Calculated properties

Ga₂Sb₄O₉ (P-42₁c, #114)
functional: r2SCAN+rVV10
net magnetization: 0.00 μB/atom

(221)-oriented CaLa₂Ga surface (P4/mmm, #123)
functional: r2SCAN
surface formation energy: 0.62 J/m^2

B3As2P (Cc)
functional: r2SCAN
net magnetization: 0.00 μB/atom

Er₃Zn₆Si₂ (R-3m, #166)
functional: a learned potential, on a structure that the potential relaxed and DFT didn't
V_MLIP (MLIP-relaxed geometry, not DFT-relaxed): 18.24 Å^3/atom
energy of formation ΔEf from a machine-learned interatomic potential at the geometry optimized with that potential rather than DFT: -0.438 eV per atom
ML-potential decomposition energy (negative if stable, structure relaxed by the potential and not by DFT): 43 meV per atom

Al₂O₃ (alumina) (P-1, #2)
functional: r2SCAN
net magnetization: 0.00 μB/atom

Nb₃F₇ (Cmce, #64)
functional: r2SCAN+rVV10
B0: 45 GPa

Bi₂WO₆ (bismuth tungstate) (P2₁2₁2₁, #19)
functional: r2SCAN
density: 8.76 g/cm³
ΔE vs. competing phases: 57 meV per atom
energy of cohesion: 5.07 eV per atom
experiment: Bi2WO6 (Pca21): density = 9.5 g/cm³

Ni₃Pt₈Cu (P-3m1, #164)
functional: r2SCAN
B0: 234 GPa

Ho2W3O12 (R-3c)
functional: r2SCAN
density: 4.84 g/cm³
ΔE vs. competing phases: 19 meV per atom
experiment: Ho2W3O12 (C2/c): density = 7800 kg/m³

Na₃Pr₂YO₆ (C2/m, #12)
functional: r2SCAN+rVV10
cell volume per atom: 14.8 Å^3/atom

LiBiMg₇Sn₃O₁₆ (P1, #1)
functional: r2SCAN
net magnetization: 0.00 μB/atom

(0001)-oriented MnAl₂Si surface (P6₃/mmc, #194)
functional: r2SCAN
WF: 3.70 eV